We ran TASK on r2SCAN+rVV10 geometries on 2H-MoSe2 (P63/mmc) with O on 6.25% of the Se sites (2.0×10²¹ cm⁻³) (bulk layered crystal, periodic array of neutral dopants, at the undoped r2SCAN+rVV10 lattice, no spin-orbit coupling) (remark: not checked against measurements) and found that its doping-induced energy shift of the bottom level of the split CB edge manifold is 0.057 eV, its Bloch spectral weight of the lowest-lying level of the split CB edge is 68 %, its dopant-induced shift of the second-lowest CBM sublevel is 0.261 eV and its spectral weight of the second-lowest level formed by splitting of the conduction band edge Ec is 19 %.

We ran TASK on r2SCAN geometries on GaSb (space group F-43m) doped with Ge to 1.1×10²¹ cm⁻³ (6.25% substitution of Ga) (ordered neutral dopants, r2SCAN+rVV10 lattice parameters of the pristine host, spin-orbit coupling neglected) (remark: not checked against measurements) and found that its doping-induced energy shift of the bottom level of the split CB edge manifold is -0.313 eV, its Bloch spectral weight of the lowest-lying level of the split CB edge is 79 %, its dopant-induced shift of the second-lowest CBM sublevel is 0.384 eV and its spectral weight of the second-lowest level formed by splitting of the conduction band edge Ec is 17 %.